{"formula": "AuAl", "sg": "P21/m", "case": "off-center O on Au's site, the 2e Au site whose nearest neighbor is Al at 2.59 Å, cell with β = 92°", "xc": "PBEsol + defect scattering theory", "remark": "not checked against measurements", "orientationally averaged specific residual resistivity (dilute limit) [μΩ cm per at.%]": 18.4}
{"formula": "molybdenum (Mo)", "sg": "#229", "case": "interstitial F atom", "xc": "PBEsol + defect scattering theory", "dρ_0/dc (c → 0) [μΩ cm per at.%]": 7.52}